DFT results

HfTiO4 (space group I41/a) / SCAN (remark: doubtful: it includes the strain energy of another functional's geometry) / energy relative to the composition-weighted average of HfO2 and TiO2 in their P42/nmc forms: -55.31 meV per atom
Hf3TiO8 (space group I-42m) / GGA-PBEsol / energy relative to the composition-weighted average of HfO2 and TiO2 in their P42/nmc forms: -24.68 meV per atom
tetragonal ordered Hf0.25Ti0.75O2 (space group I-42m) / PBE+U (remark: doubtful: it includes the strain energy of another functional's geometry) / energy relative to the composition-weighted average of HfO2 and TiO2 in their P42/nmc forms: -11.65 meV per atom